Task: estimate the DFT (r2SCAN) result for Ba₂TiSnO₆ in Amm2, orthorhombic (uniaxial strain ε = +2% along [001]).
Answer: longest distance from Ba to its first shell of neighbours 3.068 Å and mean transverse strain -0.337 %

Task: estimate the DFT (r2SCAN) result for BaSrTiPbO₆ in Pmm2, orthorhombic (+1.6% (001) biaxial strain).
Answer: longest distance from Ba to its first shell of neighbours 3.066 Å and strain normal to the (001) plane -1.438 %